[PBE] ZrWAs2O2 (Cm): mass density = 6.247 g/cm^3, mean NN distance = 2.145 Å, lattice parameter a = 17.99 Å, cell length b = 3.764 Å, c-axis length = 7.514 Å, angle β between the conventional lattice vectors a and c = 107.3 degrees